Calculated properties

crystal  symmetry  case  theory  calculated energy band gap [eV]  measured
trigonal Mg3CdZn2Se6 (magnesium cadmium zinc selenide)  #156  -  r2SCAN  1.85  -
3R-silver indium oxide  -  -  HSE06  1.62  band gap = 1.92 eV (α, delafossite)
hexagonal lithium phosphide  #194  -  r2SCAN  1.10  -
hexagonal WMo3Se8 (tungsten molybdenum selenide)  #187  -  HSEsol  1.29  -
Pt3TeS2Se3  -  sheet, +1% biaxial strain in its plane  PBE0@PBE  2.55  -
monoclinic MoPdGe2 (molybdenum palladium germanide)  #4  -  HSE06  0.00  -
rhombohedral intermetallic In4GaBi5  #160  +2.25% biaxial strain in the (0001) plane, other dimensions held  PBE+D4  0.00  -
hexagonal LaNiSnH2 (lanthanum nickel tin hydride)  #194  -1.5% uniaxial strain along [0001]  r2SCAN  0.00  -